DFT results

optB88-vdW//r2SCAN+rVV10 gives the reaction [C5H14NSi]* + Si(OH)(OtBu)3 → OH* + [C5H14NSi]Si(OtBu)3* (Si(OH)(OtBu)3 = tris(tert-butoxy)(hydroxy)silane) at a full inhibitor layer of (dimethylamino)trimethylsilane (bound by SiMe3(NMe2) → SiC5H14N* + ½ H2; 2.0 per nm²), less one molecule per cell, on clean (110) surface of tungsten (1.48 nm² surface unit cell) (remark: not checked against measurements; from a constrained structure, not a true saddle) a transition-state energy referenced to the reactants at infinite separation of 2.16 eV and a transition-state energy relative to the adsorbed state of 3.83 eV. ωB97M-V//r2SCAN+rVV10 gives the reaction Hf(NMe2)4 → HfC8H24N4(H)* (in which the surface's O-H bond parts, with what it took from the surface in brackets; Hf(NMe2)4 = tetrakis(dimethylamido)hafnium) at a full inhibitor layer of HCOOH (bound by HCOOH + OH* → CHO2* + H2O; 6.7 per nm²), less one molecule per cell, on amorphous HfO₂ surface bearing 6.7 OH groups per nm² (1.19 nm² surface unit cell) (remark: not checked against measurements; one patch of a glass that a learned potential made) a ΔE, separated reactants → adsorbed products of -1.08 eV. transition-state theory on HSE06-D3(BJ)//r2SCAN+rVV10 gives methoxo(methyl)bis(methylcyclopentadienyl)hafnium adsorbed on α-cristobalite SiO₂(101) surface with a single-silanol density of 4.9 nm⁻² (1.63 nm² slab cell, gas phase at 10 Pa) (remark: not checked against measurements) a log10 of the equilibrium fractional coverage by the intact molecule at 250 °C, ignoring reactions of -4.7. transition-state theory on optB88-vdW//r2SCAN+rVV10 predicts that the reaction Mo(MeCp)(CO)2(NO) → O* + C8H7MoNO2* (Mo(MeCp)(CO)2(NO) = dicarbonyl(methylcyclopentadienyl)(nitrosyl)molybdenum) at a full inhibitor layer of aniline (bound by aniline → C6H6N* + ½ H2; 4.5 per nm²) on clean TiN(100) (1.78 nm² slab cell, gas phase at 10 Pa) (remark: not checked against measurements; from a constrained structure, not a true saddle; with estimated vibrations) has a log10 of the reaction probability at 250 °C of -36.6.